zircon-type BiVO$_4$, under biaxial strain of -1.2% in the (001) plane
functional: LDA
theoretical lowest direct band-gap energy E$_{dir}$: 2.537 eV

CaH₂InN in P-6m2, under 3 GPa
functional: vdW-DF-cx
theoretical lowest direct band-gap energy E$_{dir}$: 0.800 eV

NaCl, at the lattice parameters of NaBr
functional: HSE06@PBE
theoretical lowest direct band-gap energy E$_{dir}$: 5.684 eV
measured: unstrained NaCl (NaCl structure, Fm-3m): band gap 8.6 eV

Hf$_3$ZrS$_4$Se$_4$ in P3m1
functional: GW (G0W0@PBE)
theoretical lowest direct band-gap energy E$_{dir}$: 1.298 eV